Calculations on SrCaMg₄Al₄N₈ (P1) with optB88-vdW (remark: doubtful: it includes the strain energy of another functional's geometry) yield an excess enthalpy over a mechanical mixture of Cm CaMg₂Al₂N₄ and Cm SrMg₂Al₂N₄ of 3.229 meV per atom.